Calculated properties

crystal  space group  system  theory  theoretical bandgap energy [eV]
K2LiInAs2(110) surface  Cmce  d_slab = 4.9 Å  DFT (PBEsol)  0.58
ordered MgZr0.25Ti0.75O3  P-1  -  TPSSh  3.36
Mn2Bi3  R-3c  -  HSE12  0.00
Cs2PdTe2  Immm  (010) surface, 8.2 Å film  DFT-LDA  0.98